Computed values

A vacancy on the Ga sublattice (V_Ga) in zinc-blende AsGa (charge 0, spin 3/2, about C3v symmetry, nucleus: As with 3 Ga at 2.46 Å, with the most spin) was studied in HSE06 (remark: rough, as it's sensitive to the k-mesh), where its ⁷⁵As NQCC equals 118 MHz and its asymmetry of the EFG tensor equals 0.00.